First-principles data

Within HSE06, Ba(ClO4)2 (#12) is found to have a calculated least direct gap of 7.48 eV.
Within r2SCANh, CsAuO2 (C2/c) is found to have a calculated least direct gap of 3.20 eV, a density of 6.04 g/cm³ and an energy above competing phases of -118 meV/atom.